Within PBEsol ΔSCF on r2SCAN geometries, In on Hf's site next to Ti on Hf's site in monoclinic HfO2 (space group P21/c) (charge -1, atom: In with 7 O at 2.11 to 2.40 Å, part of the defect) (remark: such values missed their lab check, which had only other elements) is found to have an In 3d core-level shift with respect to In_Hf in the -1 charge state of 0.12 eV.
Within HSE06 ΔSCF on r2SCAN geometries, an In atom (with a share of the trapped electrons; neighbours O at 2.18, 2.25, 2.25, 2.37 and 2.42 Å; nearest metal Ga at 2.65 Å; 5.7 Å from the defect) at interstitial H (charge -1; as a hydroxyl; nearest metals Ga at 2.3 Å, Ga at 2.4 Å, In at 2.7 Å, In at 2.8 Å and In at 3.0 Å) in amorphous InGaZnO_x (In/Ga/Zn molar ratio 2/3/1) (remark: not checked against measurements; a learned potential made the glass; metals trap two of the electrons, and in HSE06 such forms are almost never as stable as charge +1; includes a lasting rearrangement of the glass; without the cell's charged background, about 0.2 eV higher per unit of positive charge) is found to have an In 3d XPS binding energy shift vs. the mean over In atoms in the defect-free film of -0.07 eV.
An In atom (neighbours O at 2.07, 2.15, 2.19, 2.29 and 2.42 Å; H at 1.91 Å; nearest metal In at 3.22 Å; 1.91 Å from the defect) at an O vacancy holding one H (charge -1; as H on metal; the missing O was bonded to 3 In; nearest metals In at 1.8 Å, In at 2.1 Å, In at 2.4 Å, In at 3.4 Å and In at 3.6 Å) in amorphous indium-zinc oxide (5:1 In:Zn) was studied in r2SCAN ΔSCF (remark: not checked against measurements; a learned potential made the glass; it may ionize in a larger cell; metals trap two of the electrons, and in HSE06 such forms are almost never as stable as charge +1; without the cell's charged background, about 0.2 eV higher per unit of positive charge), where its In 3d XPS binding energy shift vs. the mean over In atoms in the defect-free film equals 0.11 eV.
Within LAK ΔSCF on r2SCAN geometries, an In atom (neighbours O at 2.10, 2.12, 2.20 and 2.22 Å; H at 1.83 Å; nearest metal In at 3.04 Å; 1.83 Å from the defect) at an O vacancy with one H 2.5 Å away (charge -1; as H on metal; the missing O was bonded to 3 In and 1 Zn; the metals nearest to the vacant site are In at 1.6 Å, In at 1.8 Å, Zn at 2.7 Å, In at 2.7 Å and In at 3.3 Å) in amorphous InGaZnO_x (In/Ga/Zn molar ratio 5/1/3) (remark: not checked against measurements; a learned potential made the glass; metals trap two of the electrons, and in HSE06 such forms are almost never as stable as charge +1; without the cell's charged background, about 0.2 eV higher per unit of positive charge) is found to have an In 3d XPS binding energy shift vs. the mean over In atoms in the defect-free film of -0.39 eV.
Within r2SCAN ΔSCF, the nearest metal to an H on metal at an O vacancy holding one H (charge -1; with two electrons trapped on metals) in amorphous indium-zinc oxide (1:1 In:Zn) (remark: not checked against measurements; a learned potential made the glass; without the cell's charged background, about 0.2 eV higher per unit of positive charge; most sites may ionize in a larger cell; some sites aren't minima in HSE06; most sites are probably less stable than at charge +1) is found to have a mean In 3d core-level binding-energy shift over 5 In sites (relative to the In mean in the defect-free film) of 0.01 eV, an In 3d CLS (min. of 5 In sites, site BE minus average In BE in the defect-free film) of -0.28 eV, an Eb(In 3d, highest of 5 In sites) − Eb(In 3d, defect-free film mean) of 0.52 eV, a mean Zn 2p core-level binding-energy shift over 12 Zn sites (relative to the Zn mean in the defect-free film) of 0.17 eV, a Zn 2p CLS (min. of 12 Zn sites, site BE minus average Zn BE in the defect-free film) of -0.40 eV and an Eb(Zn 2p, highest of 12 Zn sites) − Eb(Zn 2p, defect-free film mean) of 0.62 eV.
An In atom (with a share of the trapped electrons; neighbours O at 2.12, 2.19, 2.20 and 2.27 Å; nearest metal In at 2.77 Å; 3.79 Å from the defect) at interstitial H (charge -1; as a hydroxyl; nearest metals In at 2.4 Å, In at 2.5 Å, In at 2.5 Å, In at 2.6 Å and Ga at 3.0 Å) in amorphous indium-gallium oxide (2:1 In:Ga) was studied in r2SCAN ΔSCF (remark: not checked against measurements; a learned potential made the glass; metals trap two of the electrons, and in HSE06 such forms are almost never as stable as charge +1; includes a lasting rearrangement of the glass; without the cell's charged background, about 0.2 eV higher per unit of positive charge), where its In 3d XPS binding energy shift vs. the mean over In atoms in the defect-free film equals -0.52 eV.
Within r2SCAN ΔSCF, an In atom (with a share of the trapped electrons; neighbours O at 2.12, 2.14 and 2.15 Å; nearest metal Ga at 2.72 Å; 3.57 Å from the defect) at interstitial H (charge -1; as a hydroxyl; nearest metals Ga at 2.5 Å, Ga at 2.5 Å, Ga at 2.7 Å, Ga at 2.9 Å and Zn at 2.9 Å) in amorphous InGaZnO_x (In/Ga/Zn molar ratio 1/4/1) (remark: not checked against measurements; a learned potential made the glass; metals trap two of the electrons, and in HSE06 such forms are almost never as stable as charge +1; includes a lasting rearrangement of the glass; without the cell's charged background, about 0.2 eV higher per unit of positive charge) is found to have an In 3d XPS binding energy shift vs. the mean over In atoms in the defect-free film of -0.87 eV.
An In atom (neighbours O at 2.05, 2.08, 2.09, 2.13 and 2.61 Å; nearest metal Ga at 3.18 Å; 2.47 Å from the defect) at an O vacancy (charge +2; the missing O was bonded to 2 In, 1 Ga and 1 Zn; nearest metals In at 2.5 Å, Zn at 2.5 Å, In at 2.6 Å, Ga at 3.1 Å and Ga at 3.1 Å) in amorphous InGaZnO_x (In/Ga/Zn molar ratio 3/2/1) was studied in r2SCAN ΔSCF (remark: not checked against measurements; a learned potential made the glass; without the cell's charged background, about 0.2 eV higher per unit of positive charge), where its In 3d XPS binding energy shift vs. the mean over In atoms in the defect-free film equals 0.28 eV.
An In atom (with a share of the trapped electrons; neighbours O at 2.14, 2.20, 2.25, 2.26 and 2.27 Å; nearest metal Ga at 2.81 Å; 2.0 Å from the defect) at an O vacancy with one H 3.9 Å away (charge -1; as H on metal; the missing O was bonded to 1 In, 2 Ga and 1 Zn; the metals nearest to the vacant site are Ga at 1.8 Å, In at 2.0 Å, In at 2.2 Å, Zn at 2.5 Å and In at 3.2 Å) in amorphous InGaZnO_x (In/Ga/Zn molar ratio 1/2/1) was studied in LAK ΔSCF on r2SCAN geometries (remark: not checked against measurements; a learned potential made the glass; the structure isn't a minimum in HSE06; metals trap two of the electrons, and in HSE06 such forms are almost never as stable as charge +1; without the cell's charged background, about 0.2 eV higher per unit of positive charge), where its In 3d XPS binding energy shift vs. the mean over In atoms in the defect-free film equals -0.51 eV.
An In atom (neighbours O at 2.01, 2.14, 2.15 and 2.28 Å; H at 1.75 Å; nearest metal Ga at 2.97 Å; 1.75 Å from the defect) at an O vacancy with one H 2.7 Å away (charge -1; as H on metal; the missing O was bonded to 4 In; the metals nearest to the vacant site are In at 1.9 Å, In at 2.3 Å, In at 2.6 Å, In at 2.7 Å and In at 2.8 Å) in amorphous In-Ga-Zn oxide (In:Ga:Zn = 3:1:1) was studied in HSE06 ΔSCF on r2SCAN geometries (remark: not checked against measurements; a learned potential made the glass; it may ionize in a larger cell; metals trap two of the electrons, and in HSE06 such forms are almost never as stable as charge +1; without the cell's charged background, about 0.2 eV higher per unit of positive charge), where its In 3d XPS binding energy shift vs. the mean over In atoms in the defect-free film equals -0.32 eV.
An In atom (neighbours O at 2.10, 2.12, 2.20 and 2.28 Å; H at 1.79 Å; nearest metal Ga at 3.15 Å; 1.79 Å from the defect) at an O vacancy holding one H (charge -1; as H on metal; the missing O was bonded to 2 In and 2 Zn; nearest metals Zn at 1.7 Å, In at 1.8 Å, Zn at 2.0 Å, In at 2.4 Å and In at 3.5 Å) in amorphous InGaZnO_x (In/Ga/Zn molar ratio 2/1/3) was studied in r2SCAN ΔSCF (remark: not checked against measurements; a learned potential made the glass; it may ionize in a larger cell; metals trap two of the electrons, and in HSE06 such forms are almost never as stable as charge +1; without the cell's charged background, about 0.2 eV higher per unit of positive charge), where its In 3d XPS binding energy shift vs. the mean over In atoms in the defect-free film equals -0.10 eV.
Within r2SCAN ΔSCF, a nitrogen atom occupying a phosphorus lattice site complexed with an oxygen atom occupying a phosphorus lattice site in zinc-blende InP (space group F-43m, No. 216) (charge +1, atom: In with 1 N at 2.19 Å and 2 P at 2.54 Å, 2.2 Å from the defect) (remark: such values missed their lab check, which had only other elements; one k-point can split like atoms by about 0.3 eV) is found to have an In 3d core-level binding energy shift from the defect-free crystal of 0.93 eV, an initial-state term of ΔEB(In 3d) (defective minus perfect crystal) of 0.84 eV and a final-state term of the In 3d CLS (referenced to the defect-free bulk) of 0.09 eV.
An In atom (with a share of the trapped electrons; neighbours O at 2.13, 2.16, 2.20 and 2.43 Å; nearest metal Zn at 2.80 Å; 2.62 Å from the defect) at interstitial H (charge -1; as a hydroxyl; nearest metals Zn at 2.3 Å, Zn at 2.4 Å, Ga at 2.6 Å, In at 2.6 Å and In at 3.0 Å) in amorphous InGaZnO_x (In/Ga/Zn molar ratio 1/3/2) was studied in LAK ΔSCF on r2SCAN geometries (remark: not checked against measurements; a learned potential made the glass; metals trap two of the electrons, and in HSE06 such forms are almost never as stable as charge +1; without the cell's charged background, about 0.2 eV higher per unit of positive charge), where its In 3d XPS binding energy shift vs. the mean over In atoms in the defect-free film equals -0.38 eV.
Within HSE06 ΔSCF on r2SCAN geometries, an In atom (with a share of the trapped electrons; neighbours O at 2.07, 2.14, 2.20, 2.28 and 2.43 Å; nearest metal In at 2.85 Å; 1.89 Å from the defect) at an O vacancy with one H 2.9 Å away (charge -1; as H on metal; the missing O was bonded to 3 In; the metals nearest to the vacant site are In at 1.9 Å, In at 1.9 Å, In at 2.0 Å, Zn at 2.9 Å and Ga at 3.5 Å) in amorphous InGaZnO₄ cooled from the melt at 3 K/ps (remark: not checked against measurements; a learned potential made the glass; metals trap two of the electrons, and in HSE06 such forms are almost never as stable as charge +1; includes a lasting rearrangement of the glass; without the cell's charged background, about 0.2 eV higher per unit of positive charge) is found to have an In 3d XPS binding energy shift vs. the mean over In atoms in the defect-free film of -0.55 eV.
An In atom (with a share of the trapped electrons; neighbours O at 2.14, 2.16, 2.33 and 2.48 Å; nearest metal In at 2.90 Å; 4.56 Å from the defect) at interstitial H (charge -1; as a hydroxyl; nearest metals Ga at 2.4 Å, In at 2.4 Å, In at 2.5 Å, In at 2.7 Å and In at 3.5 Å) in amorphous indium-gallium oxide (3:1 In:Ga) was studied in r2SCAN ΔSCF (remark: not checked against measurements; a learned potential made the glass; metals trap two of the electrons, and in HSE06 such forms are almost never as stable as charge +1; includes a lasting rearrangement of the glass; without the cell's charged background, about 0.2 eV higher per unit of positive charge), where its In 3d XPS binding energy shift vs. the mean over In atoms in the defect-free film equals -0.14 eV.
Within LAK ΔSCF on r2SCAN geometries, an In atom (neighbours O at 2.07, 2.09, 2.16, 2.26, 2.27 and 2.36 Å; nearest metal Ga at 2.91 Å) in amorphous indium-gallium oxide (1:5 In:Ga) (defect-free, quenched sample 3) (remark: not checked against measurements; a learned potential made the glass) is found to have an In 3d XPS binding energy shift vs. the mean over In atoms in the defect-free film of -0.12 eV.
Within PBEsol ΔSCF on HSE06 geometries, an In atom (bonded to 6 O at 2.13 to 2.31 Å; bonded to the added O; 0.7 Å into the amorphous InGaZn4O7 from the interface) at interstitial O (charge 0; 1.4 Å into the amorphous Al2O3 from the interface) in a stack of amorphous Al2O3 on amorphous InGaZn4O7 (remark: atoms' shifts narrowly missed their lab check; one small model of the interface; includes a wider rearrangement of the stack; atoms move off their sites) is found to have an EB − ⟨EB⟩ for In 3d (average taken inside the amorphous InGaZn₄O₇ without the defect) of 0.33 eV, an In 3d initial-state shift with respect to the average binding energy in the interior of the amorphous InGaZn₄O₇ without the defect of 0.24 eV and a final-state term in ΔEB(In 3d), taking the interior mean of the defect-free amorphous InGaZn₄O₇ as zero of 0.09 eV.